1. trigonal CoCuAl (#156): EAM (force field) (remark: doubtful: it relaxed to a cell whose proportions differ from the given one's by over 8%) min. optical phonon freq. at Γ (imag. as negative) 88.87 1/cm